First-principles data

1. Ta8Nb5 (P-1), (100) surface, 15.7 Å film: HSE03 density of states within about 0.2 eV of the Fermi energy 1.070 states/eV per atom
2. tetragonal CoAgAl (110) (I4mm), 8.2 Å film: r2SCAN+rVV10 density of states within about 0.2 eV of the Fermi energy 0.637 states/eV per atom
3. rhombohedral ZrTi3Te8 (R-3m), sheet, 3 layers: rVV10 (remark: doubtful) density of states within about 0.2 eV of the Fermi energy 0.388 states/eV per atom
4. Zr2CoNi (P21/m), (100) surface, 9.8 Å film: PBEsol density of states within about 0.2 eV of the Fermi energy 0.909 states/eV per atom
5. triclinic Au2Cu13 (001) (P-1), 11.0 Å film: AM05 density of states within about 0.2 eV of the Fermi energy 0.315 states/eV per atom
6. tetragonal Sc4NbCo5 (P4/mmm): HSE06 density of states within about 0.2 eV of the Fermi energy 0.368 states/eV per atom, spin polarisation of the electronic states near the Fermi level 26.30 %, maximum site-projected spin moment 1.671 μB
7. tetragonal Hf2Sn (001) (I4/mmm), 14.4 Å film: mBEEF density of states within about 0.2 eV of the Fermi energy 1.147 states/eV per atom
8. tetragonal CoGaGe (001) (P4/nmm), 10.9 Å film: HSE06 density of states within about 0.2 eV of the Fermi energy 0.171 states/eV per atom, maximum site-projected spin moment 1.331 μB
9. orthorhombic ZrIrSi (100) (Pnma), 6.5 Å film: PBEsol density of states within about 0.2 eV of the Fermi energy 0.774 states/eV per atom
10. BaPtAl2 (R3m), (11-20) surface, 8.7 Å film: rMS-RPBEl (remark: doubtful) density of states within about 0.2 eV of the Fermi energy 0.558 states/eV per atom
11. VW2Si6 (Immm), (010) surface, 11.7 Å film: PBEsol density of states within about 0.2 eV of the Fermi energy 0.614 states/eV per atom
12. trigonal Ca2Ag6Zn (P-3m1): PBEsol (remark: doubtful) density of states within about 0.2 eV of the Fermi energy 0.255 states/eV per atom
13. TiWO3 (C2/m): SCAN+rVV10 density of states within about 0.2 eV of the Fermi energy 0.563 states/eV per atom
14. rhombohedral SrZn3 (11-20) (R-3m), 8.6 Å film: PBEsol density of states within about 0.2 eV of the Fermi energy 0.497 states/eV per atom
15. Mn2Pd6Ag (C2/m): HSE06 (remark: not the ground state) density of states within about 0.2 eV of the Fermi energy 0.270 states/eV per atom, spin polarisation of the electronic states near the Fermi level -20.95 %, maximum site-projected spin moment 4.508 μB
16. CuIn2Sb2 (P21/c), (001) surface, 8.4 Å film: r2SCAN+D4+SOC (remark: doubtful) density of states within about 0.2 eV of the Fermi energy 0.222 states/eV per atom
17. tetragonal AgCuZn2 (I-4m2): PBEsol density of states within about 0.2 eV of the Fermi energy 0.230 states/eV per atom, average electron speed at the Fermi level 12.01 10⁵ m/s, shear modulus (VRH average) 26.96 GPa, VRH Young's modulus 75.38 GPa, c11 142.4 GPa, c12 139.9 GPa
18. tetragonal SrPd2Si2 (I4/mmm): HSEsol density of states within about 0.2 eV of the Fermi energy 0.464 states/eV per atom
19. rhombohedral Ti2CoAl (11-20) (R3m), 8.5 Å film: PBEsol density of states within about 0.2 eV of the Fermi energy 1.109 states/eV per atom, spin polarisation of the electronic states near the Fermi level 0.43 %, maximum site-projected spin moment 0.572 μB
20. tetragonal AuCu2 (110) (I4/mmm), 6.5 Å film: r2SCAN+SOC density of states within about 0.2 eV of the Fermi energy 0.270 states/eV per atom
21. hexagonal Hf4AuZnC2 (P-6m2): vdW-DF3-opt2 density of states within about 0.2 eV of the Fermi energy 0.615 states/eV per atom
22. Mg2PdAl (P63/mmc), (0001) surface, 12.9 Å film: HSE06 (remark: doubtful) density of states within about 0.2 eV of the Fermi energy 0.299 states/eV per atom
23. rhombohedral Sc4Ni2ZnGa (10-10) (R-3m), 6.6 Å film: r2SCAN density of states within about 0.2 eV of the Fermi energy 0.673 states/eV per atom
24. YCuP (P-6m2), (11-20) surface, 9.7 Å film: HISS density of states within about 0.2 eV of the Fermi energy 0.475 states/eV per atom
25. cubic TiNb (Pm-3m): OFR2 density of states within about 0.2 eV of the Fermi energy 2.057 states/eV per atom, average electron speed at the Fermi level 3.734 10⁵ m/s
26. ZrNbNiSi2 (C2/m), (100) surface, 8.7 Å film: r2SCAN-L density of states within about 0.2 eV of the Fermi energy 0.743 states/eV per atom
27. Zr2O (P-3m1), (11-20) surface, 8.2 Å film: HSE12 density of states within about 0.2 eV of the Fermi energy 0.348 states/eV per atom
28. YCo2Zn (R3m), (11-20) surface, 6.0 Å film: PBEsol density of states within about 0.2 eV of the Fermi energy 0.968 states/eV per atom, spin polarisation of the electronic states near the Fermi level -37.35 %, maximum site-projected spin moment 1.452 μB
29. hexagonal ScCo2 (10-10) (P6_3/mmc), 12.4 Å film: r2SCAN density of states within about 0.2 eV of the Fermi energy 0.750 states/eV per atom, spin polarisation of the electronic states near the Fermi level -33.95 %, maximum site-projected spin moment 1.951 μB
30. tetragonal NiAuSn4 (101) (P4/mmm), 11.2 Å film: PBEsol (remark: doubtful) density of states within about 0.2 eV of the Fermi energy 0.473 states/eV per atom
31. CaNbRh2 (P4/mmm), (110) surface, 11.1 Å film: HSE06 density of states within about 0.2 eV of the Fermi energy 0.513 states/eV per atom
32. tetragonal Ni2GaSi (P4/mmm): r2SCAN density of states within about 0.2 eV of the Fermi energy 0.236 states/eV per atom, average electron speed at the Fermi level 8.094 10⁵ m/s